Computed values

DFT-r2SCAN gives Ca2Ir4Ge3As in P-4m2, no. 115 (remark: metallic, and in good metals electrons carry most of the heat) a B/G of 3.54, a P-wave velocity VP of 4.42 km/s, a shear wave velocity of 2.00 km/s, a Debye sound velocity vD of 2.26 km/s, a Debye temperature θD of 256 K and a minimal lattice thermal conductivity (k_min) of 0.68 W/mK.
r²SCAN+rVV10 gives the yttrium zinc antimonide YZn3Sb3 in P63/mmc, no. 194 a N(EF) including spin-orbit coupling of 0.06 per eV per atom.
DFT-r2SCAN predicts that the 119Sn Mössbauer spectrum of Cr6AlSn in R-3 has a Sn Mössbauer isomer shift with respect to CaSnO3 or SnO2 of 1.51 mm/s, a quadrupole splitting (QS) at the Sn site of -0.55 mm/s, a Sn-site Vzz of 6.59 ×10²¹ V/m² and an EFG asymmetry parameter η at the Sn site of 0.00.
r²SCAN+rVV10 predicts that the platinum iridium telluride PtIrTe6 in R-3, no. 148 has a 5p orbital population per Te atom (occupied states) of 4.0 and a mean energy of the filled tellurium 5p states measured from the Fermi level of -3.64 eV.
DFT-r2SCAN predicts that BaPtGeSi2 in I4mm, no. 107 has a L* value of 73, a CIELAB a* (+ red, − green) of 2, a CIELAB b* of -2 and a colour coordinate C* (CIELAB) of 3.
DFT-HSE06 predicts that C18H15AgN4O4 in P-1 has a calculated lowest direct bandgap of 4.33 eV and a calculated Eg (with SOC) of 4.24 eV.
DFT-HSE06 predicts that NiSeO2 in P1, no. 1 has a calculated lowest direct bandgap of 2.81 eV.
r²SCAN+U+rVV10 predicts that KMnICl2 in P21/m has an enthalpy of formation of -1.6 eV/atom.
DFT-r2SCAN predicts that intermetallic Ag5Zn2Al5 in C2/m, no. 12 has a ρ × λ (worst axis) of 17.6 ×10⁻¹⁶ Ω m².
DFT-r2SCAN predicts that Cd2O(OH)2 in P-3m1, no. 164 has a r2SCAN band gap without spin-orbit coupling of 1.30 eV.
DFT-r2SCAN predicts that intermetallic SrCaAg3 in Cmcm, no. 63 has a light transmittance τv of a 10 nm layer of 42 %, an energy width ΔE of the hyperbolic window of 0.00 eV and an average interband contribution to Im(ε) in the 800–2500 nm range of 25.
DFT-r2SCAN predicts that the europium osmium phosphide EuOs2P2 in I4/mmm, no. 139 has a reflectance dip wavelength of 610 nm and a reflectivity at the bottom of the spectral dip of 38 %.
DFT-r2SCAN gives CuScTeO6 in P42nm, no. 102 a modulus of the Cu atomic spin moment with SO coupling of 1.03 Bohr magnetons.
DFT-r2SCAN predicts that Sr2MnS2F2 in P-4m2, no. 115 has a mean Sr Bader volume of 16.9 Å^3, a mean Mn Bader volume of 13.9 Å^3, a mean S Bader volume of 31.0 Å^3 and a mean F Bader volume of 13.6 Å^3.
DFT-r2SCAN predicts that the terbium copper tin selenide Tb3CuSnSe7 in P63, no. 173 has a shear modulus of 25.1 GPa, an E-modulus of 65.3 GPa, a Poisson's ratio ν of 0.30, a volumetric mass density of 6.85 g cm⁻³, a B of 53.6 GPa and an AU of 0.35. Experimentally, it has a density of 7.0319 g/cm³ (hexagonal, calculated from lattice parameters).
DFT-r2SCAN predicts that HfTi4Mn5 in P4/mmm has an imaginary part of the interband dielectric function at 3 eV of 16 and an imaginary part of the interband dielectric function at 5 eV of 9.7.
DFT-r2SCAN gives the silver zirconium sulfide AgZr2S4 in Fd-3m, no. 227 a L* value of 62, a CIELAB a* (+ red, − green) of -7, a CIELAB b* of -4 and a colour coordinate C* (CIELAB) of 8.
DFT-r2SCAN predicts that Y5SiS5 in C2/m, no. 12 has a reflectance (λ = 450 nm) of 20 %, a reflectance (λ = 550 nm) of 22 %, a reflectance (λ = 633 nm) of 27 % and a reflectance (λ = 650 nm) of 27 %.
DFT-r2SCAN gives intermetallic Mg2CuAu4 in I4/mmm, no. 139 a L* value of 88, a CIELAB a* (+ red, − green) of 0.00, a CIELAB b* of 4 and a colour coordinate C* (CIELAB) of 4.
DFT-r2SCAN predicts that intermetallic In2Sn in C2/m, no. 12 has a ρ × λ (worst axis) of 14.0 ×10⁻¹⁶ Ω m².
DFT-r2SCAN predicts that half-Heusler LiInGe in F-43m has a 4p orbital population per Ge atom (occupied states) of 3.3 and a mean energy of the filled germanium 4p states measured from the Fermi level of -3.14 eV.
r²SCAN+rVV10 gives Tl2NpBr6 in P-31m a saturation magnetic polarisation Js of 0.10 T.
DFT-r2SCAN predicts that the platinum silicide Pt2Si3 in Pnma, no. 62 has a shear modulus of 81.7 GPa, an E-modulus of 210 GPa, a Poisson's ratio ν of 0.29, a volumetric mass density of 9.83 g cm⁻³, a B of 159 GPa and an AU of 0.73.
DFT-r2SCAN predicts that intermetallic SrAuSn in C2/m, no. 12 has a reflectance (λ = 450 nm) of 51 %, a reflectance (λ = 550 nm) of 54 %, a reflectance (λ = 633 nm) of 51 % and a reflectance (λ = 650 nm) of 51 %.